Computed values

r2SCAN+U predicts that a random alloy of Y2Mo1.25Ti0.75O7 [I41/a] has an E_form of -3.22 eV atom⁻¹.
r2SCAN+rVV10 gives a random solid solution of Sr3Si0.25Ge0.75O [Pnma] an E_form of -1.61 eV atom⁻¹.
r2SCAN+U gives a random solid solution of GdTi0.25Al0.75O3 [Pnma] an E_form of -3.62 eV atom⁻¹.
r2SCAN+rVV10 gives AsS2 [P21] an E_form of -0.12 eV atom⁻¹.
r2SCAN+rVV10 gives Bi2Mg [Cmcm] an E_form of -0.04 eV atom⁻¹.
DFT (r2SCAN) gives a random alloy of Ta1.5V0.5O5 [C2/c] an E_form of -2.91 eV atom⁻¹.
DFT (r2SCAN) gives CuSr2F6 [Cmce] an E_form of -3.45 eV atom⁻¹.
r2SCAN+rVV10 gives Ga2BaBr6 [R3] an E_form of -1.38 eV atom⁻¹.
DFT (r2SCAN) predicts that a random solid solution of GaP0.893As0.107 [P63mc] has an E_form of -0.51 eV atom⁻¹.
DFT (r2SCAN) gives a random solid solution of ZnGa1.5Rh0.5O4 [Fd-3m] an E_form of -1.80 eV atom⁻¹.
DFT (r2SCAN) gives a random alloy of Ta0.75Y0.25B2 [P6/mmm] an E_form of -0.70 eV atom⁻¹.
DFT (r2SCAN) predicts that a random solid solution of Pd0.5Rh0.5Si [Pnma] has an E_form of -0.70 eV atom⁻¹.